Calculated properties

With DFT-r2SCAN, we obtain for ordered Mg0.25Zn0.75Te (space group P-43m) a largest eigenvalue of κ_lat (r2SCAN, phonon BTE, T = 300 K) of 11.94 W/m·K.

With r2SCAN+rVV10, we obtain for Mg2Ge2AsP3 (space group C2) a largest eigenvalue of κ_lat (r2SCAN, phonon BTE, T = 300 K) of 17.90 W/m·K.

With DFT-r2SCAN, we obtain for AgCuInGaTe4 (space group I-4) a largest eigenvalue of κ_lat (r2SCAN, phonon BTE, T = 300 K) of 3.70 W/m·K and a relative increase in r²SCAN κ_lat at T = 300 K on removing phonon-isotope scattering of 0.59 %.

With DFT-r2SCAN, we obtain for LiScS2 (space group R-3m) a largest eigenvalue of κ_lat (r2SCAN, phonon BTE, T = 300 K) of 6.84 W/m·K.

Calculations on ordered ZnSe0.75S0.25 (space group I-42m) (temperature: 300) with r2SCAN+rVV10 yield a largest eigenvalue of κ_lat (r2SCAN, phonon BTE, T = 300 K) of 18.33 W/m·K, a r2SCAN-BTE orientationally averaged lattice thermal conductivity at 300 K in the isotopically pure limit of 18.23 W/m·K, a four-phonon scattering rate of heat-carrying phonons normalized to their total rate at 300 K (Boltzmann equation, r2SCAN functional) of 15.5 %, a phonon mean free path at which the normalized cumulative κL reaches 0.5 (BTE with r2SCAN, T = 300 K) of 294.0 nm, a lattice thermal conductivity along the a axis at 300 K from the Boltzmann transport equation with r2SCAN of 17.10 W/m·K and a lattice contribution to the thermal conductivity along b at 300 K (Boltzmann transport, r2SCAN meta-GGA) of 17.10 W/m·K.

With r2SCAN+rVV10, we obtain for aluminum bismuth antimonide (Al2BiSb) (space group I-42d) a largest eigenvalue of κ_lat (r2SCAN, phonon BTE, T = 300 K) of 19.09 W/m·K.

With DFT-r2SCAN, we obtain for KAlSi3O8 (space group P-1) a largest eigenvalue of κ_lat (r2SCAN, phonon BTE, T = 300 K) of 2.60 W/m·K.

With DFT-r2SCAN, we obtain for PtSnS (space group Pca21) a largest eigenvalue of κ_lat (r2SCAN, phonon BTE, T = 300 K) of 14.98 W/m·K.

In experiments on Ga0.5Al0.5As (alloy, F-43m), the thermal conductivity is 11 W/(m K) (alloy). With DFT-r2SCAN, we obtain for CuAu-I Ga0.5Al0.5As (temperature: 300) a largest eigenvalue of κ_lat (r2SCAN, phonon BTE, T = 300 K) of 45.19 W/m·K, a r2SCAN-BTE orientationally averaged lattice thermal conductivity at 300 K in the isotopically pure limit of 43.88 W/m·K, a four-phonon scattering rate of heat-carrying phonons normalized to their total rate at 300 K (Boltzmann equation, r2SCAN functional) of 10.0 %, a phonon mean free path at which the normalized cumulative κL reaches 0.5 (BTE with r2SCAN, T = 300 K) of 241.8 nm, a lattice thermal conductivity along the a axis at 300 K from the Boltzmann transport equation with r2SCAN of 45.19 W/m·K and a lattice contribution to the thermal conductivity along b at 300 K (Boltzmann transport, r2SCAN meta-GGA) of 45.19 W/m·K.

With DFT-r2SCAN, we obtain for antifluorite Mg2Ge (space group Fm-3m) a largest eigenvalue of κ_lat (r2SCAN, phonon BTE, T = 300 K) of 10.15 W/m·K and a bulk-normalised phonon thermal conductivity κph/κph,bulk at grain size d = 50 nm and T = 300 K (r2SCAN) of 63.2 %.

Calculations on BeAl2SiN4 (space group I-42m) with DFT-r2SCAN yield a largest eigenvalue of κ_lat (r2SCAN, phonon BTE, T = 300 K) of 118.37 W/m·K.

With r2SCAN+rVV10, we obtain for Mg2TeS (space group R3m) a largest eigenvalue of κ_lat (r2SCAN, phonon BTE, T = 300 K) of 12.86 W/m·K.

With DFT-r2SCAN, we obtain for olivine-type LiScSiO4 a largest eigenvalue of κ_lat (r2SCAN, phonon BTE, T = 300 K) of 5.47 W/m·K.

Calculations on corundum-type Mg4Nb2O9 with DFT-r2SCAN yield a largest eigenvalue of κ_lat (r2SCAN, phonon BTE, T = 300 K) of 7.96 W/m·K and a relative increase in r²SCAN κ_lat at T = 300 K on removing phonon-isotope scattering of 1.02 %.

With DFT-r2SCAN, we obtain for TbInO3 (space group P63cm) a largest eigenvalue of κ_lat (r2SCAN, phonon BTE, T = 300 K) of 14.29 W/m·K and a relative increase in r²SCAN κ_lat at T = 300 K on removing phonon-isotope scattering of 0.04 %.

With DFT-r2SCAN, we obtain for zinc vanadium nitride (Zn2VN3) (space group Cmc21) a largest eigenvalue of κ_lat (r2SCAN, phonon BTE, T = 300 K) of 28.70 W/m·K.

With DFT-r2SCAN, we obtain for ordered Ga0.25Al1.75O3 (space group R-3) a largest eigenvalue of κ_lat (r2SCAN, phonon BTE, T = 300 K) of 20.54 W/m·K.

With DFT-r2SCAN, we obtain for ZnSc2S4 (space group Fd-3m) a largest eigenvalue of κ_lat (r2SCAN, phonon BTE, T = 300 K) of 9.05 W/m·K.

With DFT-r2SCAN, we obtain for Zr3SiO8 (space group P-43m) a largest eigenvalue of κ_lat (r2SCAN, phonon BTE, T = 300 K) of 7.40 W/m·K.

With DFT-r2SCAN, we obtain for BaZnPF (space group P4/nmm) a largest eigenvalue of κ_lat (r2SCAN, phonon BTE, T = 300 K) of 5.33 W/m·K.

With DFT-r2SCAN, we obtain for Gd4AsSe3 (space group R-3m) (temperature: 300) (remark: without scattering by electrons or spins; metallic, and in good metals electrons carry most of the heat; the lattice part leaves out scattering by electrons, so may be too high) a largest eigenvalue of κ_lat (r2SCAN, phonon BTE, T = 300 K) of 15.17 W/m·K, a r2SCAN-BTE orientationally averaged lattice thermal conductivity at 300 K in the isotopically pure limit of 15.42 W/m·K, a lattice thermal conductivity along the a axis at 300 K from the Boltzmann transport equation with r2SCAN of 15.17 W/m·K, a lattice contribution to the thermal conductivity along b at 300 K (Boltzmann transport, r2SCAN meta-GGA) of 15.17 W/m·K and a lattice contribution to the c-axis thermal conductivity at 300 K from Boltzmann transport theory at the r2SCAN level of 14.96 W/m·K.

With DFT-r2SCAN, we obtain for Y2SO6 (space group P212121) a largest eigenvalue of κ_lat (r2SCAN, phonon BTE, T = 300 K) of 4.84 W/m·K.

Calculations on barium thorium oxide (Ba6ThO8) (space group Fm-3m) with DFT-r2SCAN yield a largest eigenvalue of κ_lat (r2SCAN, phonon BTE, T = 300 K) of 1.61 W/m·K.

With r2SCAN+rVV10, we obtain for Ba4GeAs4 (space group P-43n) a largest eigenvalue of κ_lat (r2SCAN, phonon BTE, T = 300 K) of 1.38 W/m·K.

With DFT-r2SCAN, we obtain for LaInO (space group P4/nmm) (temperature: 300) (remark: without scattering by electrons; metallic, and in good metals electrons carry most of the heat; the lattice part leaves out scattering by electrons, so may be too high) a largest eigenvalue of κ_lat (r2SCAN, phonon BTE, T = 300 K) of 2.90 W/m·K, a r2SCAN-BTE orientationally averaged lattice thermal conductivity at 300 K in the isotopically pure limit of 2.26 W/m·K, a lattice thermal conductivity along the a axis at 300 K from the Boltzmann transport equation with r2SCAN of 2.90 W/m·K, a lattice contribution to the thermal conductivity along b at 300 K (Boltzmann transport, r2SCAN meta-GGA) of 2.90 W/m·K and a lattice contribution to the c-axis thermal conductivity at 300 K from Boltzmann transport theory at the r2SCAN level of 0.97 W/m·K.

Calculations on InGa7N8 (space group Cm) with DFT-r2SCAN yield a largest eigenvalue of κ_lat (r2SCAN, phonon BTE, T = 300 K) of 98.24 W/m·K.

With DFT-r2SCAN, we obtain for Sc2GeS (space group I41/amd) (temperature: 300) (remark: without scattering by electrons; metallic, and in good metals electrons carry most of the heat; the lattice part leaves out scattering by electrons, so may be too high) a largest eigenvalue of κ_lat (r2SCAN, phonon BTE, T = 300 K) of 22.03 W/m·K, a r2SCAN-BTE orientationally averaged lattice thermal conductivity at 300 K in the isotopically pure limit of 21.53 W/m·K, a lattice thermal conductivity along the a axis at 300 K from the Boltzmann transport equation with r2SCAN of 22.03 W/m·K, a lattice contribution to the thermal conductivity along b at 300 K (Boltzmann transport, r2SCAN meta-GGA) of 22.03 W/m·K and a lattice contribution to the c-axis thermal conductivity at 300 K from Boltzmann transport theory at the r2SCAN level of 16.77 W/m·K.

Calculations on copper indium gallium selenide (Cu3In2GaSe6) (space group C2) with DFT-r2SCAN yield a largest eigenvalue of κ_lat (r2SCAN, phonon BTE, T = 300 K) of 5.75 W/m·K.

With DFT-r2SCAN, we obtain for zinc-blende Ge0.5Si0.5 a largest eigenvalue of κ_lat (r2SCAN, phonon BTE, T = 300 K) of 135.01 W/m·K.

With DFT-r2SCAN, we obtain for ordered BeSiAs1.5P0.5 (space group C2) a largest eigenvalue of κ_lat (r2SCAN, phonon BTE, T = 300 K) of 93.19 W/m·K.

Calculations on ordered AgGaSe1.5S0.5 (space group C2) with DFT-r2SCAN yield a largest eigenvalue of κ_lat (r2SCAN, phonon BTE, T = 300 K) of 0.64 W/m·K.

With DFT-r2SCAN, we obtain for NaCl-type SrO a largest eigenvalue of κ_lat (r2SCAN, phonon BTE, T = 300 K) of 13.47 W/m·K.